With RPBE//rev-vdW-DF2, we obtain for the reaction chd* → cyclo[CH2CHCHCHCHCH]* + H* on Ru(0001) precovered with 1.9 (Cp) per nm² (1.59 nm² cell, chd: 1,3-cyclohexadiene) (remark: the clean surface's cell may differ in width) an energy of the transition state less that on the clean surface, both relative to the gas of 0.75 eV.